Simulation summary

Within rVV10, an atomically thin sheet of TiS₃ (titanium trisulphide) [#63] (3 layers thick) is found to have an electron affinity of 5.24 eV.